Formula & Symmetry & Case & Method & Remark & Work function [eV] & experiment \\
\hline
(001)-oriented epsilon-iron monosilicide surface & P2₁3, no. 198 & 11.0 Å film & PBEsol & doubtful & 4.6 & - \\
(001)-oriented rock-salt zirconium mononitride surface & Fm-3m, no. 225 & 6.8 Å film & r²SCAN+rVV10 & - & 2.2 & ZrN (Fm-3m): work function = 3.9 eV \\
(001)-oriented ordered Hf₀.₅Zr₀.₅N surface & I4₁/amd, no. 141 & 9.0 Å film & PBEsol & - & 2.2 & - \\
(101)-oriented RuNiSi₄ surface & P4/mmm, no. 123 & 6.4 Å film & r²SCAN+rVV10 & - & 5.2 & - \\
(010)-oriented Cu₃Al surface & P2₁/m, no. 11 & 4.0 Å film & PBE+D3 & - & 4.4 & - \\
(10-10)-oriented Nb₂AlC MAX phase surface & - & 8.1 Å film & PBE & - & 4.1 & - \\
(11-20)-oriented Au₃AgIn surface & P3m1, no. 156 & 4.6 Å film & PBEsol & - & 4.9 & - \\
Hf2S & P63/mmc & (10-10) surface, 5.8 Å film & PBEsol & - & 4.0 & - \\
CdFeBr₄ & C2/m, no. 12 & sheet, 2 layers & rVV10 & - & 5.6 & - \\
HfZrN & Pmn21 & (100) surface, 6.5 Å film & PBE & - & 3.2 & - \\
(010)-oriented ordered Hf₀.₅Ti₀.₅Si surface & Pmc2₁, no. 26 & 5.1 Å film & PBE & - & 4.1 & - \\
CsAgF3 & I4/mcm & (100) surface, 9.5 Å film & r2SCAN & - & 6.4 & - \\
(10-10)-oriented MnNbAs₂ surface & P-3m1, no. 164 & 9.3 Å film & PBEsol & - & 4.7 & - \\
MoGe2 & - & (001) film, about 12 Å thick, with Si for the outermost Ge & LDA & - & 4.6 & - \\
Ta2Si & I4/mcm & (101) surface, 3.9 Å film & PBE & - & 4.1 & - \\
ordered Sn₀.₅Ge₀.₅TeSe & - & sheet & PBE+SOC & - & 5.2 & - \\
(100)-oriented LaCuSb₂ surface & P4/nmm, no. 129 & 4.3 Å film & PBEsol & - & 4.1 & - \\
(11-20)-oriented NiPt surface & P-6m2, no. 187 & 6.7 Å film & AM05 & - & 4.6 & - \\
TiMoN2 & P-3m1 & (10-10) surface, 7.4 Å film & PBE & - & 4.0 & - \\
Al2CTe & R3m & (11-20) surface, 16.3 Å film & PBE+D3(BJ) & - & 4.4 & - \\
(111)-oriented AuCu3-type YIn₃ surface & Pm-3m, no. 221 & 10.5 Å film & rVV10 & - & 4.2 & - \\
distrontium nitride (Sr₂N) & R-3m, no. 166 & (11-20) slab, 9.5 Å film & r²SCAN+D3(BJ) & - & 2.2 & - \\
ordered Ta₀.₂₅Nb₀.₇₅ & - & (110) film, about 12 Å thick, with Ag for the outermost Nb & PBEsol & - & 4.4 & - \\
gold (Au) & - & (111) film, about 7 Å thick & PBEsol & - & 5.3 & - \\